Ba2 Cl1 In1 O3 in #129, (100) surface plane, 8.4 Å film by HISS => electron affinity (EA) 2.43 eV
La1 Te3 Zr1 in #12, (100) surface plane, 12.6 Å film by HSE06 => average DOS within approximately ±0.2 eV of the Fermi level 0.549 states/eV per atom
lithium metaantimonate (LiSbO3) in #167, (11-20) surface plane, 10.4 Å film by HISS => calculated smallest direct gap 3.725 eV
Pb2 S3 Se1 Sn2 in #166, substitutional Tl on the Pb site (TlPb), 1 in 8 by r2SCAN => calculated energy separation between the highest filled and lowest empty states 0.000 eV
Al1 Co1 Hf1 in #189, (10-10) surface plane, 11.8 Å film by LDA => average DOS within approximately ±0.2 eV of the Fermi level 0.854 states/eV per atom
Mg2 Rh2 Sr1 in #139 by r2SCAN => lattice parameter a 4.348 Å, c lattice constant 11.10 Å
C3 Hf2 Si1 W2 in #194, substitutional P on the C site (PC) (next to 6 W), 16.7% P by r2SCAN => lattice parameter a 3.179 Å, c lattice constant 24.36 Å, average distance from the impurity site to the 6 nearest atoms 2.622 Å, relative change in volume per atom 4.825 %
Co5 Hf1 in #216, substitutional Ni on the Co site (NiCo) (16-fold site), 1 in 20 by MGGAC => average DOS within approximately ±0.4 eV of the Fermi level 0.901 states/eV per atom, DOS spin polarization near EF -57.15 %, total magnetic moment per cell 29.08 μB, largest atomic spin magnetic moment 1.878 μB
Ba4AgZn in P4/mmm by PBEsol => ΔHf -0.13 eV/atom
La2 Mg6 Si3 in #157, neutral antisite Si on the Mg sublattice (SiMg) (7-fold site), 66-atom cell by SG4 => average DOS within approximately ±0.4 eV of the Fermi level 0.267 states/eV per atom
Na2 Sc1 Se4 Y1 in #10, neutral Sc monovacancy (VSc), 32-atom cell by AM05 (remark: doubtful: the moment doesn't fit the electron count, so bands are partly filled on this k-mesh) => total magnetic moment per cell 1.211 μB, largest atomic spin magnetic moment 0.116 μB
Au5 V1 in #10 by PBEsol+DMFT => calculated Eg 0.00 eV
I2 S1 Sb2 Se1 in #6, two-dimensional structure, 1 layer by PBEsol+D3(BJ) (remark: doubtful) => ionization energy 5.81 eV
Co1 Hf1 Si1 in #62 by MS-PBEl => average DOS within approximately ±0.4 eV of the Fermi level 0.649 states/eV per atom
In1 Pd1 Sr1 in #62 by PBEsol => average DOS within approximately ±0.4 eV of the Fermi level 0.517 states/eV per atom
Au3Bi5Sb in P31m by PBEsol => average DOS within approximately ±0.2 eV of the Fermi level 0.476 states/eV per atom, shear modulus (VRH average) 12.38 GPa, E_VRH 34.83 GPa, elastic modulus C11 82.25 GPa, elastic modulus C12 43.48 GPa, elastic modulus C13 58.26 GPa